Computed values

crystal & space group & system & method & remark & result \\
\hline
FeNi$_5$ & P4/mmm & +2% biaxial strain in the (001) plane & PBEsol & - & density of states within about 0.2 eV of the Fermi level 1.289 states/eV per atom; spin polarisation near the Fermi level -72.56 %; largest spin moment on one atom 2.633 μB; energy relative to the unstrained cell 7.036 meV/atom; mean in-plane stress, positive in tension 5.145 GPa \\
ScCr4C4 & I4/m & at 6 GPa & MS2 & - & density of states within about 0.2 eV of the Fermi level 0.737 states/eV per atom \\
MgZr$_3$P & Pm-3m & - & PBEsol & - & density of states within about 0.2 eV of the Fermi level 0.667 states/eV per atom; shear modulus (Hill average) 54.14 GPa; Young's modulus (Hill average) 137.7 GPa; elastic constant C11 247.8 GPa; elastic constant C12 26.89 GPa; elastic constant C44 32.12 GPa \\
SrAuAs & P-6m2 & +1.2% biaxial strain in the (0001) plane & LDA (VWN) & - & density of states within about 0.2 eV of the Fermi level 0.219 states/eV per atom; mean Fermi velocity 3.690 10⁵ m/s \\
Nb$_2$SiC & P6$_3$/mmc & - & LAK & - & density of states within about 0.2 eV of the Fermi level 0.306 states/eV per atom \\
YTaGe & P4/nmm & - & LDA (VWN) & doubtful: the average over energy may be far from the value at the Fermi level itself, and can even change the other way & density of states within about 0.2 eV of the Fermi level 1.003 states/eV per atom \\
TaNbCo$_2$Si$_4$ & P-4m2 & - & PBEsol & - & density of states within about 0.2 eV of the Fermi level 0.798 states/eV per atom \\
LiHfPd2 & Fm-3m & on the lattice of MgHfPd2 & LDA & - & density of states within about 0.2 eV of the Fermi level 0.611 states/eV per atom; mean Fermi velocity 5.811 10⁵ m/s; shear modulus (Hill average) 14.67 GPa; Young's modulus (Hill average) 42.06 GPa; elastic constant C11 110.7 GPa; elastic constant C12 101.7 GPa \\
Ta$_4$MoSi$_3$ & Cmmm & at 2 GPa & PBEsol & - & density of states within about 0.2 eV of the Fermi level 0.593 states/eV per atom \\
niobium(II) sulfide & Fm-3m & - & LDA & - & density of states within about 0.2 eV of the Fermi level 0.861 states/eV per atom; mean Fermi velocity 7.427 10⁵ m/s; energy relative to the NiAs type structure 482.2 meV/atom \\
Sr$_2$ScPt$_4$Ga$_3$ & P-4m2 & - & PBEsol & - & density of states within about 0.2 eV of the Fermi level 0.484 states/eV per atom \\
LaSc$_2$Si$_4$ & Immm & -0.5% biaxial strain in the (001) plane & SG4 & - & density of states within about 0.2 eV of the Fermi level 0.424 states/eV per atom; energy relative to the unstrained cell 0.741 meV/atom; mean in-plane stress, positive in tension -1.189 GPa \\